Simulation summary

MACE-MPA-0 (machine-learned potential) predicts that Ti2PtNiSi2 in Pmn21 has a lowest optical-branch frequency at the BZ center (negative for an imaginary mode) of 84.04 1/cm.